Compound & Case & Method & Remark & Core-level Mn 2p3/2 binding-energy shift (relative to Mn bonded to 8 C in gaseous Mn(MeCp)(CO)3) [eV] \\
\hline
α-cristobalite SiO$_{2}$(101) surface with 4.9 single silanol groups per nm² & Mn atom (in C7H9Mn; bonded to 5 C, and to 2 O of the surface) of the adsorbed product of the step O-H* + Mn(EtCp)2 → O-Mn(EtCp)* + EtCpH, adsorbed at an areal density of 0.61/nm² & HSE06 ΔSCF on r2SCAN+rVV10 geometries & not checked against measurements; the free molecule's spin state is unsure; the product may have lower forms; less sure, as electrons probably drifted into a level that the hole pulls down; about the mean of a spin-split line; less sure for a transition metal in a compound & 0.31 \\